First-principles data

CuAgBiF$_8$ [Cm]; SCAN+rVV10 (remark: doubtful: it includes the strain energy of another functional's geometry); ΔH$_{mix}$ relative to Ag$_2$BiF$_8$ (C2/m) and Cu$_2$BiF$_8$ (C2/m): 14.87 meV/atom